| Formula | Symmetry | System | Functional | Remark | DOS near EF (about ±0.2 eV) [states/eV per atom] |
|---|---|---|---|---|---|
| Mg₂YPd₄Al | R3̄m, no. 166 | (101̄0) facet, 6.5 Å thick layer | GGA-PBEsol | doubtful | 0.401 |
| In4SbTe3 | I4/mmm | (100) surface, 9.2 Å film | r²SCAN+SOC | doubtful | 0.358 |